RhHf3Si3 in No. 63 by r2SCAN meta-GGA → elastic constant (C11) 288 GPa, elastic constant (C12) 105 GPa, elastic constant (C13) 140 GPa, elastic constant (C22) 351 GPa, elastic constant (C23) 77.7 GPa, elastic constant (C33) 320 GPa
cobalt metastannate (CoSnO3) in No. 148 by r²SCAN+U → electron density of states mass 0.29 m_e, effective density of conduction states at 300 K 3.8e+18 per cm³, distance to the next conduction band of its spin 1.43 eV, hole mass 19 m_e, hole density of states mass 20 m_e, effective density of valence states at 300 K 2.2e+21 per cm³